Simulation summary

trigonal potassium bismuth aluminum oxide K2Bi2Al2O7 [P-3m1] was studied in DFT (r2SCAN), where its electron effective mass equals 0.70 m_0.

hexagonal beryllium molybdenum nitride BeMoN2 [P6_3mc] was studied in DFT (r2SCAN), where its electron effective mass equals 0.61 m_0.

Within DFT (r2SCAN), monoclinic strontium calcium oxide SrCa5O6 [C2/m] is found to have an electron effective mass of 0.57 m_0.

Within DFT (r2SCAN), TlAlSi3O8 [P-1] is found to have an electron effective mass of 1.30 m_0.